DFT results

Calculations on Ag2SnGeSi2P6 (P1) (P1 order with 43% unlike pairs) with HSE06 (remark: doubtful: it includes the strain energy of another functional's geometry) yield an energy of formation of -0.07 eV per atom.

With SevenNet-0 (machine-learned potential), we obtain for Au$_{5}$Mn (Pmmn, orthorhombic) ((100)-plane biaxial strain: +2.4%) an energy relative to the unstrained cell of 2.477 meV/atom and a mean in-plane stress, positive in tension of 0.896 GPa.